{"formula": "hexagonal gallium nitride", "case": "substitutional Li impurity at the Ga site neighboring interstitial Be, charge +1, spin 1/2, about Cs symmetry, nucleus: Ga with 4 N at 1.94 to 1.95 Å, 3.49 Å from the atom with the most spin", "xc": "DD-PBE0 on HSE06 geometries", "quadrupole coupling eQVzz/h of ⁶⁹Ga [MHz]": -2.28, "net spin on the atom (in its Voronoi cell) [electrons]": -0.002}
{"formula": "β-gallium oxide", "sg": "C2/m, no. 12", "case": "substitutional Li impurity at the Ga site neighboring a vacant O site, charge +1, spin 1/2, on the Ga site with 4 O at a mean 1.84 Å and the O site with 3 Ga at a mean 1.91 Å, about C1 symmetry, nucleus: Ga with 6 O at 1.92 to 2.07 Å, 2.03 Å from the atom with the most spin", "xc": "r2SCAN on HSE06 geometries", "quadrupole coupling eQVzz/h of ⁶⁹Ga [MHz]": -9.45, "net spin on the atom (in its Voronoi cell) [electrons]": -0.007}